First-principles data

Sc6SnPbS [No. 156]; PBEsol; volume: 21.5 Å³/atom
FrAlPo2 [C2/c], (001) surface, 12.3 Å film; HSE06; surface energy: 0.25 J/m2
Al4TiGeO10 [Amm2], Si substituting for Al (site 2 of 2), 12.5% Si; PBEsol; net spin moment of the cell: 1 μB; largest spin moment on one atom: 0.414 μB
AsTe2 [No. 164], (0001) face, 10.9 Å film; PET-OMat-S (machine-learned potential); surface energy: 0.19 J/m2
ScRh4 [C2/m]; PBEsol; density of states within about 0.4 eV of the Fermi level: 1.038 states/eV per atom
Y6ScInN8 [No. 10], Si substituting for N (site 3 of 4), 1 in 16; SevenNet-l3i5 (machine-learned potential); substitution energy: 3.69 eV
wurtz-stannite MgCu2SiSe4, Rh substituting for Si, 1 in 4; r2SCAN0; calculated gap between filled and empty levels: 1.466 eV; net spin moment of the cell: 1 μB; largest spin moment on one atom: 0.533 μB
ordered Sc2S0.5Te2.5 [No. 12]; r2SCAN+SOC (remark: doubtful: it includes the strain energy of another functional's geometry); formation energy: -1.47 eV/atom
Sr4RuFeO8 [Cmmm], neutral O interstitial, 28-atom cell, from the pure elements; r2SCAN; formation energy: 0.52 eV
Ca2CdO3 [No. 71], (001) face, 10.0 Å film; HSE06; electron affinity: 1.52 eV
ScCo2BSi [No. 107], (100) face, 5.4 Å film; PET-OMat-S (machine-learned potential); surface energy: 2.38 J/m2
Al4GeSiO10 [No. 38], neutral O vacancy (site 5 of 6), 48-atom cell; HSE06; calculated widest gap near the Fermi level: 5.317 eV; calculated gap between filled and empty levels: 5.317 eV
BaRhZn2 [No. 160], (11-20) face, 6.5 Å film; SG4 (remark: doubtful: it includes the strain energy of another functional's geometry); surface energy: 0.90 J/m2
Rh4Sn3Sb [No. 6], neutral Sn self-interstitial, 32-atom cell; vdW-DF-C09 (remark: doubtful: a label or description may not fit the structure that was computed); density of states within about 0.4 eV of the Fermi level: 0.429 states/eV per atom
CsRb3Ir2Cl2Br10 [Pmm2]; LDA; density of states within about 0.4 eV of the Fermi level: 0.844 states/eV per atom
TiCo2Se3 [P21/m]; r2SCAN+rVV10; volume: 19.6 Å³/atom